First-principles data

When orthorhombic Sc2AsSe (Pmmn) is calculated with DFT (LDA), the wavenumber of the lowest-lying optical phonon at the Brillouin zone centre (negative if imaginary) is 89.85 cm^-1.

We ran DFT-PBEsol on tetragonal Y4NS3 (I4/mmm) and found that its wavenumber of the lowest-lying optical phonon at the Brillouin zone centre (negative if imaginary) is 85.01 cm^-1, its ab-plane electron-phonon resistivity at 300 K is 24.46 micro-ohm cm, its c-axis electron-phonon resistivity at 300 K is 36.27 micro-ohm cm, its electron-phonon coupling parameter is 0.573 and its mean free path l_e of conduction electrons at 300 K is 5.599 nm.

We ran DFT-r2SCAN on rhombohedral RbBrF6 (R-3m) (ε_biax = +1.5% in the (10-10) plane) and found that its wavenumber of the lowest-lying optical phonon at the Brillouin zone centre (negative if imaginary) is -36.25 cm^-1.

We ran DFT-r2SCAN on tetragonal Zn2Ba2AsSbF2 (P4mm) (-1.5% strain along the [100] axis, no transverse cell relaxation) (remark: doubtful: differences from other cells or methods may come from unequal k-meshes, smearings or other settings) and found that its wavenumber of the lowest-lying optical phonon at the Brillouin zone centre (negative if imaginary) is 41.45 cm^-1.

We ran r2SCAN+D3(BJ) on I8BrCl3 (P1) (-0.75% biaxial strain in the (100) plane) and found that its wavenumber of the lowest-lying optical phonon at the Brillouin zone centre (negative if imaginary) is 13.75 cm^-1.

When InSiTe3 (P-31m) (-0.8% uniaxial strain along [1-100]) is calculated with HSE06+D3, the wavenumber of the lowest-lying optical phonon at the Brillouin zone centre (negative if imaginary) is 34.19 cm^-1.

When tetragonal AgSr2LiO4 (P4/mmm) (+3% axial strain in the [001] direction) is calculated with rVV10, the wavenumber of the lowest-lying optical phonon at the Brillouin zone centre (negative if imaginary) is 86.80 cm^-1.

When tetragonal Mn2OSe (I-42d) (cell parameters taken from Zn2OSe) is calculated with DFT-r2SCAN, the wavenumber of the lowest-lying optical phonon at the Brillouin zone centre (negative if imaginary) is 31.30 cm^-1.